According to r²SCAN+D3(BJ), SnBr₄ (tin(IV) bromide) (space group P2₁/c) (6 GPa) has a conduction-band effective mass of 0.47 m_0.
At the HSE06@PBE level, Hf3SnS8 (space group I-42m) shows a calculated band-gap energy of 1.95 eV.
At the DFT (PBEsol) level, Al₄Ga₃InN₈ (space group Cm) (+1.5% [001] uniaxial strain) shows a hole effective mass m_h* harmonically averaged over directions of 0.743 m_0, an E_strained − E_unstrained of 2.129 meV atom⁻¹ and a longitudinal stress in uniaxial tension (+) or compression (−) of 4.119 GPa.
At the PET-MAD-S 1.6 (machine-learned potential) level, HfO₄W (space group P2₁/c) (remark: without LO-TO splitting) shows a highest-frequency Γ mode without LO–TO splitting of 704 1/cm.
At the PBE+D3(BJ) level, As₂Br₂GaTa (space group Pm) (1 GPa) shows a cell length a of 5.772 angstrom, a length of lattice vector b of 3.573 angstrom, a unit-cell edge length c of 6.499 angstrom, a density of 6.962 g/cm^3 and an average nearest-neighbor distance of 2.584 angstrom.
At the GLLB-SC level, B1 rubidium iodide shows a hole effective mass m_h* harmonically averaged over directions of 1.411 m_0.
At the MS2 level, a nanosheet of CdO₂Pb (strained +1% along both in-plane axes) shows a hole effective mass m_h* harmonically averaged over directions of 0.547 m_0.
According to PBE+D3(BJ), Cl₂FeP₂Ta (space group P6̄m2) has a density of 6.163 g/cm^3, an average nearest-neighbor distance of 2.401 angstrom, a cell length a of 3.064 angstrom, a unit-cell edge length c of 12.25 angstrom and an average distance from the Cl site to its 3 nearest neighbors of 2.523 angstrom.
At the DFT (PBEsol) level, BaSrNb2O6 (space group Fm-3m) shows a DOS within ~0.2 eV of E_F of 0.239 states/eV per atom.
At the DFT (PBE) level, Ta₂Zr (space group Fd3̄m) shows a density of 12.32 g/cm^3, an average nearest-neighbor distance of 2.945 angstrom, a cell length a of 7.876 angstrom and an average distance from the Ta site to its 6 nearest neighbors of 2.784 angstrom.
At the SevenNet-0 (machine-learned potential) level, fluorite zirconia (6 GPa) shows a lowest q = 0 optical phonon frequency ν_opt (minus sign if imaginary) of 227.3 1/cm.
At the DFT (PBEsol) level, HfO₄V (space group Cmmm) ([001] axis strained by +2.25%, remaining dimensions unchanged) shows an average nearest-neighbor distance of 1.966 angstrom, a shortest V nearest-neighbour distance of 1.917 angstrom and a longest V–X distance (X = first-shell neighbor) of 1.986 angstrom.
According to DFT (PBEsol), Al₂InN₆Sc₃ (space group Cm) (+0.75% biaxial strain parallel to (001)) has a lowest q = 0 optical phonon frequency ν_opt (minus sign if imaginary) of 133.7 1/cm.
At the MACE-MPA-0 (machine-learned potential) level, AlAsGaSb (space group P3m1) shows a formation enthalpy of -0.27 eV per atom.
At the DFT (PBEsol) level, C₂GeTi (space group P6₃mc) shows a formation enthalpy of 0.20 eV per atom.
At the DFT (PBE) level, Sn2Pb3Ge5 (space group I-4m2) shows a DOS within ~0.2 eV of E_F of 0.152 states/eV per atom, an arithmetic mean of the Voigt and Reuss shear moduli of 21.23 GPa, an E_VRH of 53.86 GPa, a c11 of 69.93 GPa, a c12 of 17.66 GPa and a c13 of 28.86 GPa.